Calculated properties

CsCaBr3 (space group Cmcm), (100) surface, 8.6 Å film | HSE12s | electron affinity: 2.1 eV
FePd6Zn5 (space group C2/m), (100) surface, 19.6 Å film | r2SCAN | net spin moment: 0.3 Bohr magnetons per atom
GaInTe₃ (space group P2₁/c), (010) surface plane, 8.1 Å thin film | r2SCAN | ionization potential: 5.6 eV
TaHfVO₆ (space group P4₂nm), (100) surface plane, 4.7 Å thin film | r2SCAN | electron affinity: 4.1 eV
orthorhombic RuB₂, (100) surface plane, 14.3 Å thin film | r2SCAN | mean density of states in a window of roughly ±0.2 eV centred on E_F: 0.242 states/eV per atom
MgHgSe2 (space group Cm) | PBEsol | lattice parameter a: 14.19 Å | lattice constant b: 4.301 Å | c lattice constant: 7.331 Å | crystallographic density D_x: 5.779 g/cm³ | average nearest-neighbor distance: 2.592 Å | β angle of the conventional unit cell: 100.4 deg
Al₉Pd₁₃ (space group P3̄m1), Pt substitutional on Pd (Pt_{Pd}) (site 1 of 4), 1/26 substitution | HISS | mean density of states in a window of roughly ±0.4 eV centred on E_F: 0.221 states/eV per atom
AlRu₃Ta₄ (space group P4/mmm) | PBEsol | elastic stiffness constant C33: 276.2 GPa | elastic stiffness constant C44: 70.99 GPa | ν_VRH: 0.352 | polycrystalline longitudinal sound velocity: 4.723 km/s | polycrystalline shear wave velocity: 2.258 km/s | Debye temperature derived from elastic moduli: 300.9 K
Zr₂Y₃CaN₆ (space group C2/m) | PET-OMAD-S (machine-learned potential) | polycrystalline shear modulus in the Voigt-Reuss-Hill approximation: 132.0 GPa | VRH Young's modulus: 320.7 GPa | ν_VRH: 0.215 | polycrystalline longitudinal sound velocity: 7.801 km/s | polycrystalline shear wave velocity: 4.702 km/s | Debye temperature derived from elastic moduli: 653.5 K
Bi₂Lu₂Cs₂S (space group I4/mmm), neutral Bi vacancy (V_{Bi}), 35-atom supercell, referenced to the pure elements | rev-vdW-DF2 (remark: doubtful: it includes the strain energy of another functional's geometry) | E_form: 2.4 eV
InAl2As3 (space group Cc), (010) surface, 6.2 Å film | HSE06 | electron affinity: 4.5 eV
AuPt₂Ru (space group R3̄m), (112̄0) surface plane, 4.1 Å thin film | r2SCAN | electron work function: 5.2 eV
MnCs₃H₅ (space group I4/mcm), Ba substitutional on Cs (Ba_{Cs}) (8-fold site), 1/12 substitution | PET-OMat-S+D3(BJ) (machine-learned potential) | substitutional energy: -0.7 eV
CaLiCl₃ (space group R3c), neutral Ca vacancy (V_{Ca}), 40-atom simulation cell | PBEsol | cell spin magnetic moment: 2 μ_B | maximum spin magnetic moment on a single atom: 0.225 μ_B
Ga₂₅In₂Hf₉ (space group I4/mmm), distant dopant pair | HSE06 | mean density of states in a window of roughly ±0.4 eV centred on E_F: 0.218 states/eV per atom
ordered In₀.₈Al₀.₂As (space group I4̄), (100) surface plane, 19.0 Å thin film | N12-SX | ionization potential: 4.8 eV
BaPd4B (space group Pnma), neutral B vacancy, 24-atom cell, from the pure elements | r2SCAN | E_form: 1.4 eV
SrMn2Sb2 (space group P-3m1), Ge substituting for Sb, 1 in 12 | r2SCAN+rVV10 | theoretical E_LUMO − E_HOMO: 0.000 eV
ordered Ga₀.₁₂₅Al₀.₈₇₅Sb (space group P1) | HSE06 | theoretical widest band gap in the vicinity of the Fermi level: 1.638 eV | theoretical E_LUMO − E_HOMO: 1.638 eV
Hf8C3N3S2 (space group P-3m1), neutral C vacancy (site 2 of 2), 48-atom cell | mBEEF | mean density of states in a window of roughly ±0.4 eV centred on E_F: 0.268 states/eV per atom
NdSbTe (space group P4/nmm), (001) surface plane, 9.2 Å thin film | PBEsol | net spin moment: 1.0 Bohr magnetons per atom
As (space group P3̄m1), neutral N interstitial (Nᵢ), 36-atom supercell, referenced to the pure elements | LDA (remark: doubtful: it includes the strain energy of another functional's geometry) | E_form: 1.5 eV
ZrMgN₂ (space group I4₁/amd), (101) surface plane, 4.0 Å thin film | TM | ionization potential: 4.2 eV
Pd₈CdTe₆ (space group Cm), short dopant–dopant distance | PET-OMat-S (machine-learned potential) | E_int of the pair (< 0 for attraction): 0.089 eV
Cd5Zn3Se8 (space group Cm), neutral Se vacancy (site 8 of 8), 32-atom cell | r2SCAN | mean radial displacement of the defect's first coordination shell (positive outward): -0.289 Å | maximum host-atom displacement Δr_max: 0.598 Å
Cr3W3Os2S8 (space group P1) | r2SCAN+rVV10 (remark: doubtful: it includes the strain energy of another functional's geometry) | enthalpy of formation: -0.3 eV per atom
Au₂Nb₅ (space group I4/mmm), neutral O interstitial (Oᵢ), 35-atom simulation cell | r2SCAN | maximum host-atom displacement Δr_max: 0.338 Å
Ti₆BP₂ (space group P6̄2m), (101̄0) surface plane, 16.9 Å thin film | PBEsol | mean density of states in a window of roughly ±0.2 eV centred on E_F: 0.799 states/eV per atom
Zn₂Cu₂Ca₃P₄ (space group P3̄m1), Si substitutional on P (Si_{P}) (3-fold site), 1/12 substitution | r2SCAN | substitutional energy: 1.7 eV
H₈CdCuO₄Cl₄ (space group P1̄) | HSE06 (remark: doubtful) | theoretical widest band gap in the vicinity of the Fermi level: 3.312 eV
D022 Al₃Nb (space group I4/mmm), Co substitutional on Al (Co_{Al}) (site 2 of 2), 1/27 substitution | SCAN+rVV10 | mean density of states in a window of roughly ±0.4 eV centred on E_F: 0.283 states/eV per atom | spin polarisation near the Fermi level: -24.22 % | maximum spin magnetic moment on a single atom: 1.739 μ_B
Fe₃RuY₂ (space group P6₃/mmc), Zr substitutional on Y (Zr_{Y}), 1/12 substitution | PBEsol | mean density of states in a window of roughly ±0.4 eV centred on E_F: 1.065 states/eV per atom | spin polarisation near the Fermi level: -17.02 % | cell spin magnetic moment: 28.04 μ_B | maximum spin magnetic moment on a single atom: 1.849 μ_B